a learned potential, on slabs that it relaxed and DFT didn't predicts that GdV2O4 [Pnma, orthorhombic] has a ⟨γ⟩_Wulff (MLIP-relaxed slabs, not DFT-relaxed) of 1.79 J/m2, a surface area share of the dominant form in the equilibrium morphology (slabs relaxed by ML potential, not DFT) of 21 %, a Wulff shape flatness (MLIP-relaxed slabs, no DFT relaxation) of 1.09, a Wulff shape elongation (MLIP-relaxed slabs, no DFT relaxation) of 1 and an equilibrium morphology sphericity (slabs optimised by ML potential, not by DFT) of 0.963.

a learned potential, on slabs that it relaxed and DFT didn't gives Sc3AlO6 [R-3] a ⟨γ⟩_Wulff (MLIP-relaxed slabs, not DFT-relaxed) of 1.70 J/m2, a surface area share of the dominant form in the equilibrium morphology (slabs relaxed by ML potential, not DFT) of 39 %, a Wulff shape flatness (MLIP-relaxed slabs, no DFT relaxation) of 1.07, a Wulff shape elongation (MLIP-relaxed slabs, no DFT relaxation) of 1 and an equilibrium morphology sphericity (slabs optimised by ML potential, not by DFT) of 0.925.

a learned potential, on slabs that it relaxed and DFT didn't gives orthorhombic SrCuO2 a ⟨γ⟩_Wulff (MLIP-relaxed slabs, not DFT-relaxed) of 0.89 J/m2, a surface area share of the dominant form in the equilibrium morphology (slabs relaxed by ML potential, not DFT) of 48 %, a Wulff shape flatness (MLIP-relaxed slabs, no DFT relaxation) of 1.001, a Wulff shape elongation (MLIP-relaxed slabs, no DFT relaxation) of 1.1 and an equilibrium morphology sphericity (slabs optimised by ML potential, not by DFT) of 0.88.

a learned potential, on slabs that it relaxed and DFT didn't predicts that monoclinic Gd2O3 [C2/m] has a ⟨γ⟩_Wulff (MLIP-relaxed slabs, not DFT-relaxed) of 1.17 J/m2, a surface area share of the dominant form in the equilibrium morphology (slabs relaxed by ML potential, not DFT) of 25 %, a Wulff shape flatness (MLIP-relaxed slabs, no DFT relaxation) of 1.205, a Wulff shape elongation (MLIP-relaxed slabs, no DFT relaxation) of 1.04 and an equilibrium morphology sphericity (slabs optimised by ML potential, not by DFT) of 0.89.

a learned potential, on slabs that it relaxed and DFT didn't predicts that Cu2NiO3 [Pmmn, orthorhombic] has a ⟨γ⟩_Wulff (MLIP-relaxed slabs, not DFT-relaxed) of 1.20 J/m2, a surface area share of the dominant form in the equilibrium morphology (slabs relaxed by ML potential, not DFT) of 35 %, a Wulff shape flatness (MLIP-relaxed slabs, no DFT relaxation) of 1.463, a Wulff shape elongation (MLIP-relaxed slabs, no DFT relaxation) of 1.05 and an equilibrium morphology sphericity (slabs optimised by ML potential, not by DFT) of 0.88.

a learned potential, on slabs that it relaxed and DFT didn't gives ordered In0.5Ga1.5O3 [Cm, monoclinic] a ⟨γ⟩_Wulff (MLIP-relaxed slabs, not DFT-relaxed) of 1.15 J/m2, a surface area share of the dominant form in the equilibrium morphology (slabs relaxed by ML potential, not DFT) of 45 %, a Wulff shape flatness (MLIP-relaxed slabs, no DFT relaxation) of 1.69, a Wulff shape elongation (MLIP-relaxed slabs, no DFT relaxation) of 1.16 and an equilibrium morphology sphericity (slabs optimised by ML potential, not by DFT) of 0.83.

a learned potential, on slabs that it relaxed and DFT didn't predicts that TiB [Cmcm] has a ⟨γ⟩_Wulff (MLIP-relaxed slabs, not DFT-relaxed) of 3.04 J/m2, a surface area share of the dominant form in the equilibrium morphology (slabs relaxed by ML potential, not DFT) of 45.5 %, a Wulff shape flatness (MLIP-relaxed slabs, no DFT relaxation) of 1.22, a Wulff shape elongation (MLIP-relaxed slabs, no DFT relaxation) of 1.01 and an equilibrium morphology sphericity (slabs optimised by ML potential, not by DFT) of 0.92.

a learned potential, on slabs that it relaxed and DFT didn't gives SrTiSi2O7 [Cmcm, orthorhombic] a ⟨γ⟩_Wulff (MLIP-relaxed slabs, not DFT-relaxed) of 0.91 J/m2, a surface area share of the dominant form in the equilibrium morphology (slabs relaxed by ML potential, not DFT) of 53 %, a Wulff shape flatness (MLIP-relaxed slabs, no DFT relaxation) of 2.22, a Wulff shape elongation (MLIP-relaxed slabs, no DFT relaxation) of 1.198 and an equilibrium morphology sphericity (slabs optimised by ML potential, not by DFT) of 0.79.

a learned potential, on slabs that it relaxed and DFT didn't predicts that TlCu4Se3 [P4/mmm] has a ⟨γ⟩_Wulff (MLIP-relaxed slabs, not DFT-relaxed) of 0.43 J/m2, a surface area share of the dominant form in the equilibrium morphology (slabs relaxed by ML potential, not DFT) of 70 %, a Wulff shape flatness (MLIP-relaxed slabs, no DFT relaxation) of 1.457, a Wulff shape elongation (MLIP-relaxed slabs, no DFT relaxation) of 1 and an equilibrium morphology sphericity (slabs optimised by ML potential, not by DFT) of 0.89.

a learned potential, on slabs that it relaxed and DFT didn't gives Zn2SnSiP4 [I-4] a ⟨γ⟩_Wulff (MLIP-relaxed slabs, not DFT-relaxed) of 1.09 J/m2, a surface area share of the dominant form in the equilibrium morphology (slabs relaxed by ML potential, not DFT) of 33 %, a Wulff shape flatness (MLIP-relaxed slabs, no DFT relaxation) of 1, a Wulff shape elongation (MLIP-relaxed slabs, no DFT relaxation) of 1.05 and an equilibrium morphology sphericity (slabs optimised by ML potential, not by DFT) of 0.96.

a learned potential, on slabs that it relaxed and DFT didn't gives Mn2Fe3Ga3 [Cm] a ⟨γ⟩_Wulff (MLIP-relaxed slabs, not DFT-relaxed) of 1.69 J/m2, a surface area share of the dominant form in the equilibrium morphology (slabs relaxed by ML potential, not DFT) of 35 %, a Wulff shape flatness (MLIP-relaxed slabs, no DFT relaxation) of 1.03, a Wulff shape elongation (MLIP-relaxed slabs, no DFT relaxation) of 1.08 and an equilibrium morphology sphericity (slabs optimised by ML potential, not by DFT) of 0.93.

a learned potential, on slabs that it relaxed and DFT didn't predicts that β-dinickel diphosphate has a ⟨γ⟩_Wulff (MLIP-relaxed slabs, not DFT-relaxed) of 0.84 J/m2, a surface area share of the dominant form in the equilibrium morphology (slabs relaxed by ML potential, not DFT) of 55 %, a Wulff shape flatness (MLIP-relaxed slabs, no DFT relaxation) of 1.27, a Wulff shape elongation (MLIP-relaxed slabs, no DFT relaxation) of 1.367 and an equilibrium morphology sphericity (slabs optimised by ML potential, not by DFT) of 0.88.